DFT results

Formula; Space group; Case; Theory; Remark; Result
Ir; Fm-3m; in shear on (001) along [110], other stresses relaxed; PBEsol; -; "Cauchy shear stress τ under 1.4% shear deformation 3.96 GPa; Cauchy shear stress τ under 3.5% shear deformation 9.77 GPa; Cauchy shear stress τ under 7% shear deformation 18.7 GPa"
Si-C bond breaking by HF₂⁻ in the water-solvated Si(CH₃)₂(OH)-CH₃ cluster model of a low-permittivity organosilicate; -; 3 further explicit waters, etchant at 1 mol/L, direct path with no adduct; ωB97M-V/SMD//B3LYP-D4; "this method missed its lab check; B3LYP-D4 and ωB97M-V disagree, so the saddle may be misplaced"; "ΔG‡ at 25 °C (maximum rise in G from the reactants or any prior minimum) 159.4 kJ mol⁻¹; log₁₀(k_TST/s⁻¹) per bond (25 °C, [etchant] = 1 M) -15.1; log10 of the dilute-limit bimolecular TST rate constant per bond in M⁻¹ s⁻¹ at 25 °C -15.1"